First-principles data

Q: What does r²SCAN give for hexagonal In2Mg6Sn in P-62m?
A: The magnetic moment is 0.0 μB per atom.

Q: What does VASP (PBEsol with hybrid band edges) give for phosphorus-doped ZnTe containing 5 mol% CdTe, with a dopant concentration of 10^19.35 cm⁻³, grown at 1000 °C and anion share 0.2?
A: The log10 of the p-type carrier density in 1/cm³ is 19.31, the log₁₀ of the solute saturation concentration in cm⁻³ is 19.38 and the dopant supersaturation is -0.0139 eV.

Q: What does TASK give for rhombohedral Al2In2O7Zn in R3m?
A: The computed TASK lowest direct band gap minus fundamental band gap is 0.00 eV.

Q: What does our DFT code (PBE) give for Cu/Ir(111) at +1.5% strain, 400 °C?
A: The lowest exchange energy Eex with the second layer is 0.80 eV, the Ead of CO is -1.06 eV, the metal–CO stretching wavenumber at the top site is 420 cm⁻¹ and the stretching frequency ν(C–O) for top-site CO is 2047 cm⁻¹.

Task: estimate the GGA-PBE result for hexagonal AcGe2Pt3 in P6/mmm.
Answer: calculated density 13.45 g/cm3, energy above the convex hull of competing phases 143 meV atom⁻¹, cohesive energy Ec 5.32 eV per atom and electronic density of states at the Fermi level N(EF) 0.68 per eV per atom

Task: estimate the r²SCAN result for monoclinic CrS8Ti6 in Pm.
Answer: calculated density 4.08 g/cm3, energy above the convex hull of competing phases 53 meV atom⁻¹, cohesive energy Ec 5.17 eV per atom and electronic density of states at the Fermi level N(EF) 0.39 per eV per atom

Q: What does HSE06+D3 give for triclinic F8O16Sb2Te5 in P1?
A: The volume per atom is 12 Å³/atom.

Task: estimate the r²SCAN result for cubic Pt3U in Pm-3m.
Answer: magnetic moment 0.5 μB per atom

Task: estimate the r²SCAN result for rhombohedral Al8ThU3 in R3m.
Answer: calculated density 7.97 g/cm3, energy above the convex hull of competing phases 7 meV atom⁻¹, cohesive energy Ec 4.59 eV per atom and electronic density of states at the Fermi level N(EF) 0.67 per eV per atom

Q: What does r²SCAN give for trigonal AlCo2Si2 in P-3m1?
A: The volume per atom is 12 Å³/atom.

Task: estimate the DFT code (PBEsol) result for SiC: 4H-SiC with 3 C and 1 O added, and 2 Si removed, structure 9e8d1e.
Answer: total energy change from the initial state -6.45 eV

Q: What does r²SCAN+rVV10 give for tetragonal AuGe2PtTh in I4mm?
A: The magnetic moment is 0.0 μB per atom.